{"formula": "HfS2Cl2", "sg": "C2/m", "xc": "r2SCAN+rVV10 shifted to the HSE06 gap", "n (λ = 589 nm, E at 47° to c)": 2.23, "refractive index along the b axis at 589 nm": 2.32, "refractive index at 589 nm in a direction 26° from the a axis": 2.38}
{"formula": "Ba4Sr2Ca5", "sg": "Pbam", "xc": "r2SCAN", "n(Ba 5p) per atom summed over filled states": 6.0, "occupied Ba 5p band center relative to the Fermi level [eV]": -14.60}
{"formula": "Th2Ta6O19", "sg": "P6_3/mcm", "xc": "HSE06", "calculated band gap E_g [eV]": 4.82}
{"formula": "PmSeCl", "sg": "P21/m", "xc": "r2SCAN+rVV10", "formation energy from the elements [eV atom⁻¹]": -2.44}